triclinic Ga1 Ni1 O3 (P-1, no. 2) by r2SCAN+U -> shear modulus 97 GPa, Young's modulus 252 GPa